Simulation summary

gaseous InMe2(NHEt) | PBE0-D3(BJ) | d(In-C), centre to ligand 2.150 Å | d(In-N), centre to ligand 2.029 Å | IAO partial charge of the central In atom 0.99 e | Q_Bader of the central In 1.33 e
gaseous InMe(NCO)⁻, singlet, anion of: (isocyanato)(methyl)indium | ωB97X-D3(BJ) | indium–carbon distance (centre to ligand) 2.263 Å | distance between In and N 2.265 Å | ∠C–In–N 91 °